Calculated properties

scalar-relativistic r²SCAN gives a free pair of neutral arsenic and rubidium atoms (lowest of the calculated electronic states) an ε<sub>HOMO</sub>(R = 2.2 Å) of -3.66 eV, an ε<sub>HOMO</sub>(R = 2.4 Å) of -3.23 eV, an ε<sub>HOMO</sub>(R = 2.6 Å) of -3.01 eV and an ε<sub>HOMO</sub>(R = 2.8 Å) of -2.82 eV.